Calculated properties

formula, space group, system, method, remark, result
Cs3K3ZnSe4, P63mc, -, PBE+D3, doubtful: it includes the strain energy of another functional's geometry, mixing enthalpy with respect to P63mc K6ZnSe4 and P63mc Cs6ZnSe4 -17.81 meV atom⁻¹
ZrTiCoSi2, I-4m2, "neutral Co vacancy (VCo), supercell size: 25 atoms", PBEsol, -, electronic density of states near the Fermi level (within about 0.4 eV) 0.869 states/eV per atom
CoNiAl2(001) slab, P21, d_slab = 9.1 Å, PBEsol, -, average nearest-neighbor distance 2.362 Å; film thickness measured between the outermost atomic centers 8.317 Å; minimum nearest-neighbour distance 2.328 Å
Ge2BiSbTe5, R3m, "Sc substituting for Bi, 1 in 4", r2SCAN+rVV10, -, substitution energy E_sub -2.81 eV
GeSb2Se2Te2, R3m, "neutral Se antisite on the Sb site (SeSb) (next to 3 Sb and 3 Se), supercell size: 28 atoms", LDA, -, computed energy separation between the highest filled and lowest empty states 0.000 eV
CuGaSeS, P4/mmm, -, r2SCAN, -, electronic density of states near the Fermi level (within about 0.4 eV) 0.363 states/eV per atom; mixing enthalpy with respect to P4/mmm CuGaSe2 and P4/mmm CuGaS2 3.372 meV atom⁻¹
In2GaSe3, Cm, "2D form, 1L nanosheet", HSE06@PBE, -, computed lowest direct bandgap 2.397 eV
ReWMo2P4As4, P1, -, PBEsol, -, electronic density of states near the Fermi level (within about 0.4 eV) 0.268 states/eV per atom; mixing enthalpy with respect to Cm WMoP2As2 and Cm ReMoP2As2 -1.710 meV atom⁻¹
naquite (iron monosilicide), -, "(001)-oriented surface, d_slab = 4.4 Å", PBEsol, doubtful, workfunction 4.74 eV
ScAl3N4, Pm-3m, "neutral Al antisite on the Sc site (AlSc), supercell size: 32 atoms", HSE06, -, computed maximum bandgap in the neighbourhood of the Fermi energy 3.851 eV; computed energy separation between the highest filled and lowest empty states 3.851 eV
Mg2SnSiN4, I-4, "Sb substituting for Si, 1 in 4", LDA, doubtful, mean dopant-site bond length (CN = 4) 2.027 Å
Hg2Zn3S5, R3m, -, PBEsol, without LO-TO splitting, maximum zone-center phonon frequency (no LO-TO splitting) 334 cm-1
BePdF6, R-3, "(11-20) surface, 4.8 Å film", LDA, -, ionization potential 9.54 eV
Al3InGaAs5, Pm, -, PET-MAD-S 1.6+D3(BJ) (machine-learned potential), -, incompressibility 66 GPa
CdZnO2(11-20) slab, R3m, d_slab = 5.1 Å, PBEsol, -, E_vac − E_CBM 4.53 eV
PtPd3Ni2Si3(010) slab, Amm2, d_slab = 15.9 Å, PBE, -, workfunction 4.55 eV